- amorphous SiO2 with 4.1 OH/nm², band of the C-C stretch of CH bonded to two C and Ru (mixed with the bend of CH bonded to two C and Ru; 3 modes per cell) at the reacting site before the step O-H* + O-Ru(EtCp)* → (O)2Ru* + EtCpH (earlier: Ru(EtCp)(dmpd) binds at O-H and loses dmpd as Hdmpd; dmpd = 2,4-dimethylpentadienyl), 1.5 nm² cell: r²SCAN+rVV10 (remark: not checked against measurements; one small patch, and a learned potential made the glass) infrared intensity (per cell, field normal to the surface) 2.9 km/mol